First-principles data

At the r2SCAN level, Nd2Ca3Ge4 (space group P2_1/c) (remark: 4f moments left out) shows a net magnetic moment μ of 0.00 μ_B/atom. According to r2SCAN, Cu17Y2 (space group R-3m) has a net magnetic moment μ of 0.00 μ_B/atom. At the r2SCAN+rVV10 level, ZnErCsTe3 (space group Cmcm) (remark: 4f moments left out) shows a net magnetic moment μ of 0.00 μ_B/atom. At the HSE06 level, Ga2MgGeN4 (space group Pmn2_1) shows a net magnetic moment μ of 0.00 μ_B/atom. According to r2SCAN, Ga3OsU (space group Pnma) has a net magnetic moment μ of 0.00 μ_B/atom. At the r2SCAN level, Tl6IO12 (space group R-3) shows a net magnetic moment μ of 0.00 μ_B/atom. According to HSE06+D3, ZnK4P2 (space group R-3m) has a net magnetic moment μ of 0.00 μ_B/atom. At the r2SCAN level, HfAgRbSe3 (space group Cmcm) shows a net magnetic moment μ of 0.00 μ_B/atom.